{"formula": "La2Y2O", "sg": "P4/mmm", "xc": "optB88-vdW", "remark": "doubtful: the cell and its end members may not have kept one structure", "mixing energy relative to La4O and Y4O in the Pm-3m structure [meV per atom]": -37.47}